{"compound": "Hf4NbMoC6", "space_group": "C2/m", "method": "MACE-MPA-0 (machine-learned potential)", "volume [Å³/atom]": 12.0}
{"compound": "Sn4CdS3Se2", "space_group": "I4mm", "method": "r²SCAN", "volume [Å³/atom]": 25.5}
{"compound": "Ca3Al2As4", "space_group": "C2/c", "method": "HSE", "volume [Å³/atom]": 24.3}
{"compound": "NbTaB2", "space_group": "Pmc21", "method": "HSE", "formation energy [eV/atom]": -0.94}
{"compound": "KCuCdS2", "space_group": "Cmme", "method": "HSE", "volume [Å³/atom]": 25.3}
{"compound": "LaCoAl5", "space_group": "P4/mmm", "system": "at 1.5 GPa", "method": "r²SCAN", "volume [Å³/atom]": 18.1}
{"compound": "TiPt2In", "space_group": "Fm-3m", "method": "HSE", "density of states within about 0.2 eV of the Fermi level [states/eV per atom]": 0.574, "mean Fermi velocity [10⁵ m/s]": 5.877}
{"compound": "Sn5Ge2Si3", "space_group": "Imm2", "system": "-2.4% isotropic strain within the (100) plane", "method": "r²SCAN", "density of states within about 0.2 eV of the Fermi level [states/eV per atom]": 0.094, "energy relative to the unstrained cell [meV/atom]": 11.34, "mean in-plane stress, positive in tension [GPa]": -2.740}